First-principles data

According to r2SCAN meta-GGA, a nanosheet of monoclinic VSnS₂Se₂ (space group Pm) (1 layer) has an average DOS within approximately ±0.2 eV of the Fermi level of 0.317 states/eV per atom, a spin polarisation near the Fermi level of 60.43 % and a largest atomic spin magnetic moment of 1.305 Bohr magnetons.
At the r2SCAN+SOC level, hexagonal NpPd₃(0001) (space group P6₃/mmc) (7.1 Å film) shows an average DOS within approximately ±0.2 eV of the Fermi level of 0.741 states/eV per atom, a largest atomic spin magnetic moment of 3.719 Bohr magnetons and a largest absolute orbital contribution to an atom's magnetic moment of 1.571 Bohr magnetons.
At the HSE06 hybrid DFT level, the (100) surface of MgLaSn (space group P4/nmm) (9.2 Å film) shows an average DOS within approximately ±0.2 eV of the Fermi level of 0.574 states/eV per atom.
According to r2SCAN+rVV10, orthorhombic Zr₂Co₃Si₄(110) (space group Cmce) (7.2 Å film) has an average DOS within approximately ±0.2 eV of the Fermi level of 0.699 states/eV per atom.
According to r2SCAN meta-GGA, the (010) surface of Fe4Co4PtNi (space group Amm2) (7.2 Å film) has an average DOS within approximately ±0.2 eV of the Fermi level of 0.749 states/eV per atom, a spin polarisation near the Fermi level of -62.73 % and a largest atomic spin magnetic moment of 3.151 Bohr magnetons.
According to HSE06 hybrid DFT, tetragonal ScMnGe(001) (space group P4/nmm) (13.4 Å film) has an average DOS within approximately ±0.2 eV of the Fermi level of 0.292 states/eV per atom, a spin polarisation near the Fermi level of -65.17 % and a largest atomic spin magnetic moment of 3.827 Bohr magnetons.
At the DFT (PBEsol) level, tetragonal CaFeIrP₂(100) (space group I4̄m2) (7.8 Å film) shows an average DOS within approximately ±0.2 eV of the Fermi level of 0.668 states/eV per atom.
At the r2SCAN meta-GGA level, monoclinic Fe₅Ga (space group C2/m) shows an average DOS within approximately ±0.2 eV of the Fermi level of 0.479 states/eV per atom, a spin polarisation near the Fermi level of -23.37 % and a largest atomic spin magnetic moment of 2.728 Bohr magnetons.
According to HISS, hexagonal MoNiCu(112̄0) (space group P6̄m2) (8.2 Å film) has an average DOS within approximately ±0.2 eV of the Fermi level of 0.607 states/eV per atom.
At the DFT (PBEsol) level, hexagonal TiPdAl(101̄0) (space group P6₃/mmc) (7.7 Å film) shows an average DOS within approximately ±0.2 eV of the Fermi level of 1.048 states/eV per atom.
At the r2SCAN+SOC level, hexagonal ScIrGa (space group P6̄2m) shows an average DOS within approximately ±0.2 eV of the Fermi level of 0.611 states/eV per atom.
According to HSE06 hybrid DFT, a thin film exposing the (110) face of Y₂CuGa (about 7 Å thick, with In for the outermost Ga) (remark: doubtful) has an average DOS within approximately ±0.2 eV of the Fermi level of 0.438 states/eV per atom.
At the vdW-DF3-opt2 level, a sheet of Ti2PS2 (space group R-3m) (3 layers) shows an average DOS within approximately ±0.2 eV of the Fermi level of 0.466 states/eV per atom.
At the WC level, a (010) film of La6AgIn5 (about 8 Å thick ({110} on the underlying cubic axes), with Sn for the outermost In) shows an average DOS within approximately ±0.2 eV of the Fermi level of 1.285 states/eV per atom.
At the DFT (PBEsol) level, the (11-20) surface of IrCo2AgAl4 (space group R-3m) (8.4 Å film) shows an average DOS within approximately ±0.2 eV of the Fermi level of 0.522 states/eV per atom.
According to r2SCAN meta-GGA, the (100) surface of Hf2PdCu2 (space group P4/mbm) (6.8 Å film) has an average DOS within approximately ±0.2 eV of the Fermi level of 0.835 states/eV per atom.
According to r2SCAN meta-GGA, a thin film exposing the (110) face of Ir₂Co₂NiAl₅ (about 8 Å thick ({101} on the underlying tetragonal axes), with Si for the outermost Al) has an average DOS within approximately ±0.2 eV of the Fermi level of 0.463 states/eV per atom.
According to OFR2, a sheet of Hf3ZrSeTe7 (space group Cm) (2 layers) has an average DOS within approximately ±0.2 eV of the Fermi level of 0.161 states/eV per atom.
According to HISS+SOC, BaIr2As2 (space group I4/mmm) has an average DOS within approximately ±0.2 eV of the Fermi level of 0.418 states/eV per atom.
According to GAM, trigonal La₂Pd₆B(0001) (space group P3̄m1) (15.9 Å film) has an average DOS within approximately ±0.2 eV of the Fermi level of 0.393 states/eV per atom.
According to DFT (PBEsol), tetragonal Fe₂ZrSi₂(100) (space group I4/mmm) (3.8 Å film) has an average DOS within approximately ±0.2 eV of the Fermi level of 0.878 states/eV per atom, a spin polarisation near the Fermi level of -19.22 % and a largest atomic spin magnetic moment of 1.417 Bohr magnetons.
According to DFT (PBEsol), rhombohedral CaIrGaAl(112̄0) (space group R3m) (12.8 Å film) has an average DOS within approximately ±0.2 eV of the Fermi level of 0.488 states/eV per atom.
According to DFT (PBEsol), rhombohedral AgCu₈(101̄1) (space group R3̄) (11.3 Å film) has an average DOS within approximately ±0.2 eV of the Fermi level of 0.308 states/eV per atom.
At the optPBE-vdW level, monoclinic Hf₂CoNi₆(001) (space group C2/m) (17.8 Å film) shows an average DOS within approximately ±0.2 eV of the Fermi level of 1.070 states/eV per atom, a spin polarisation near the Fermi level of -11.76 % and a largest atomic spin magnetic moment of 0.720 Bohr magnetons.
According to DFT (PBEsol), the (0001) surface of ZrZn3 (space group P63/mmc) (10.8 Å film) has an average DOS within approximately ±0.2 eV of the Fermi level of 0.678 states/eV per atom.
According to r2SCAN+SOC, hexagonal Nb₄GeC₂Sb(112̄0) (space group P6̄m2) (8.2 Å film) has an average DOS within approximately ±0.2 eV of the Fermi level of 0.653 states/eV per atom.
According to SG4, a thin film exposing the (001) face of Ca₃Ni₄In₄ (about 8 Å thick (on the ordered crystal's own axes), with Tl for the outermost In) has an average DOS within approximately ±0.2 eV of the Fermi level of 0.761 states/eV per atom.
According to vdW-DF-C09, orthorhombic SrAg₂InGa(010) (space group Imm2) (4.5 Å film) has an average DOS within approximately ±0.2 eV of the Fermi level of 0.562 states/eV per atom.
At the HSE06 hybrid DFT level, tetragonal BaPdP(100) (space group I4₁md) (8.7 Å film) shows an average DOS within approximately ±0.2 eV of the Fermi level of 0.538 states/eV per atom.
At the TM level, hexagonal BaCuSi(112̄0) (space group P6̄m2) (6.2 Å film) shows an average DOS within approximately ±0.2 eV of the Fermi level of 0.674 states/eV per atom.
At the r2SCAN+SOC level, tetragonal LaRhP(110) (space group I4₁md) (7.2 Å film) shows an average DOS within approximately ±0.2 eV of the Fermi level of 0.451 states/eV per atom.
At the HSE06 hybrid DFT level, a thin film exposing the (110) face of Ni₂AgSi (about 8 Å thick (on the ordered crystal's own axes)) shows an average DOS within approximately ±0.2 eV of the Fermi level of 0.304 states/eV per atom.